Calculated properties

r²SCAN+rVV10 predicts that the (1 3 1) La1 Sc1 Si3 surface (#63) has a surface energy of 1.04 J/m2. r2SCAN meta-GGA gives the (1 0 2) Ag2 Ba1 Sn2 surface (#139) a surface energy of 0.67 J/m2. r2SCAN meta-GGA gives the (001) surface of ZrTa2B4 (Immm) a surface energy of 4.02 J/m2. r²SCAN+rVV10 gives the (1 0 1) Li2 S3 Sn1 surface (#15) a surface energy of 0.52 J/m2. r²SCAN+rVV10 predicts that the (10-1) surface of PtGa3(NO2)4(NO3)16 (C2) (remark: perhaps lowered by a distortion) has a surface energy of 0.22 J/m2. r2SCAN meta-GGA predicts that the (0 1 0) C2 N1 Ti3 surface (#71) has a surface energy of 1.60 J/m2. DFT (PBEsol) predicts that the (101̄2) N4 O2 Zr9 surface (#165) has a surface energy of 2.10 J/m2. r2SCAN meta-GGA predicts that the (0 1 2) S2 Sc2 Se1 surface (#70) has a surface energy of 0.63 J/m2. r2SCAN meta-GGA gives the (1 1 1) Hf1 Mo1 Zn4 surface (#216) a surface energy of 1.89 J/m2. r2SCAN meta-GGA gives the (1 0 0) Al8 F48 Sc7 Ta1 surface (#2) a surface energy of 0.78 J/m2. r²SCAN+rVV10 predicts that the (1 1 1) Pb1 Sn3 surface (#115) has a surface energy of 0.64 J/m2. r²SCAN+rVV10 gives the (0 0 1) F40 Nb1 Sb7 surface (#2) a surface energy of 0.14 J/m2. r2SCAN meta-GGA gives the (1 0 2̄) Ir1 La1 O4 surface (#14) a surface energy of 1.03 J/m2. r²SCAN+rVV10 predicts that the (0 1 0) Ge3 Li1 Te4 surface (#65) has a surface energy of 0.31 J/m2. r2SCAN meta-GGA gives the (100) surface of HgAl2S4 (I-4) a surface energy of 0.54 J/m2. r²SCAN+rVV10 gives the (210) surface of Hg2Ge2As3P (C2) a surface energy of 0.68 J/m2. r2SCAN meta-GGA gives the (1 0 0) Ag2 S3 Si1 surface (#36) a surface energy of 0.16 J/m2. r2SCAN meta-GGA predicts that the (1 0 0) K1 Na1 O1 surface (#129) has a surface energy of 0.49 J/m2. r²SCAN+rVV10 predicts that the (1 0 1̄) Hf1 Na2 Te3 surface (#12) has a surface energy of 0.36 J/m2. r2SCAN meta-GGA predicts that the (011̄2) Cu1 Ni1 Sb2 surface (#164) (no spin) has a surface energy of 0.76 J/m2. r2SCAN meta-GGA gives the (10-11) surface of Sc3Pt5 (P-62m) a surface energy of 1.53 J/m2. r2SCAN meta-GGA predicts that the (1 0 1̄) Bi1 In1 O8 Ta2 surface (#2) has a surface energy of 0.91 J/m2. r²SCAN+rVV10 gives the (1 3 1) C49 HfSi₂ surface (#63) a surface energy of 1.83 J/m2. r²SCAN+rVV10 predicts that the (1 0 5) Be1 C2 Y2 surface (#139) has a surface energy of 1.65 J/m2. r2SCAN meta-GGA gives the (100) surface of Cu2ZnSiTe3S (P1) a surface energy of 0.40 J/m2. r2SCAN meta-GGA predicts that the (11-20) surface of BaAl2Si2 (P-3m1) has a surface energy of 0.68 J/m2. r2SCAN meta-GGA gives the (2 1 0) double perovskite Ba₂CaWO₆ surface (#225) a surface energy of 1.18 J/m2. r2SCAN meta-GGA gives the (2 0 1) Fe11 Pt5 surface (#123) a surface energy of 2.15 J/m2. r2SCAN meta-GGA gives the (0 1 2) P1 Ru1 Ta1 surface (#62) a surface energy of 2.34 J/m2. r2SCAN meta-GGA predicts that the (1 0 1) Ag16 B15 Sc1 Se32 surface (#82) has a surface energy of 0.26 J/m2. r2SCAN meta-GGA predicts that the (1 1 0) Cd2 P4 Si1 Sn1 surface (#82) has a surface energy of 0.75 J/m2. r2SCAN meta-GGA predicts that the (1 0 1̄) Al1 Ba2 Ge2 surface (#12) has a surface energy of 0.47 J/m2.